[r2SCAN meta-GGA] Na8SeO3 (Pm-3m): effective mass of electrons = 0.34 mₑ
[DFT (PBEsol)] orthorhombic Mg₄MoTeO₁₀ (Amm2): effective mass of electrons = 3.25 mₑ
[HSE06 hybrid DFT] MgBeSe2 (Cm) (remark: doubtful): effective mass of electrons = 0.42 mₑ
[r2SCAN meta-GGA] trigonal LaRhPoO₆ (P312): effective mass of electrons = 1.47 mₑ
[DFT-LDA] Rb3K3OSe2 (Fmm2): effective mass of electrons = 0.27 mₑ
[GLLB-SC] trigonal ZrSn₂S₅Se (P3m1): effective mass of electrons = 0.57 mₑ
[DFT (PBEsol)] monoclinic ordered Ba₀.₃₇₅Sr₀.₆₂₅Si₂ (Pm): effective mass of electrons = 0.32 mₑ
[rSCAN] trigonal CsTl₂I₃ (P-3m1): effective mass of electrons = 0.42 mₑ